diamond cubic Si [Fd-3m], Co substituting for Si, 1 in 32
functional: PBEsol+DMFT
largest paramagnetic-state d-shell local moment at long times: 0.219 μB
maximum short-time (τ = 0) d-shell moment: 1.275 μB

N4NbTa2V [Pmm2], oxygen replacing nitrogen (O(N)) (next to 1 Nb, 3 Ta and 2 V), substitution level 1/16
functional: PBEsol+DMFT
largest paramagnetic-state d-shell local moment at long times: 0.113 μB
maximum short-time (τ = 0) d-shell moment: 1.692 μB

Mn3Fe4Co2Ni [Pmmm], (110) surface, 4.0 Å film
functional: PBEsol+DMFT
largest paramagnetic-state d-shell local moment at long times: 3.718 μB
maximum short-time (τ = 0) d-shell moment: 3.833 μB

Al2CTi6 [Fm-3m], (111)-oriented surface, 14.1 Å thick film
functional: PBEsol+DMFT
largest paramagnetic-state d-shell local moment at long times: 0.334 μB
maximum short-time (τ = 0) d-shell moment: 1.644 μB

Fe3VZr2 [R-3m]
functional: PBEsol+DMFT
largest paramagnetic-state d-shell local moment at long times: 0.790 μB
maximum short-time (τ = 0) d-shell moment: 1.982 μB

thortveitite-type manganese(II) diarsenate, (110)-oriented surface, 15.7 Å thick film
functional: PBEsol+DMFT
remark: not the ground state
largest paramagnetic-state d-shell local moment at long times: 4.876 μB
maximum short-time (τ = 0) d-shell moment: 4.889 μB

Fe2B2O5 [P-1], neutral O vacancy (site 5 of 5), 36-atom cell
functional: PBEsol+DMFT
largest paramagnetic-state d-shell local moment at long times: 3.854 μB
maximum short-time (τ = 0) d-shell moment: 3.875 μB

monoclinic Ba2CoO7Si2, neutral barium vacancy (VBa), supercell of 24 atoms
functional: PBEsol+DMFT
largest paramagnetic-state d-shell local moment at long times: 3.741 μB
maximum short-time (τ = 0) d-shell moment: 3.771 μB

ClRhTe [C2/m]
functional: PBEsol+DMFT
largest paramagnetic-state d-shell local moment at long times: 0.020 μB
maximum short-time (τ = 0) d-shell moment: 1.150 μB

GdInPd2 [Fm-3m]
functional: PBEsol+DMFT
largest paramagnetic-state d-shell local moment at long times: 0.021 μB
maximum short-time (τ = 0) d-shell moment: 0.731 μB

CoInSe3Ti [P21/m]
functional: PBEsol+DMFT
largest paramagnetic-state d-shell local moment at long times: 0.982 μB
maximum short-time (τ = 0) d-shell moment: 1.634 μB

K2MnCl6 [Fm-3m]
functional: PBEsol+DMFT
largest paramagnetic-state d-shell local moment at long times: 3.239 μB
maximum short-time (τ = 0) d-shell moment: 3.451 μB